## TlTbSe2 (space group R-3m), (10-14) surface, ending in Se over TlTb
r²SCAN+rVV10 results
surface energy: 0.51 J/m2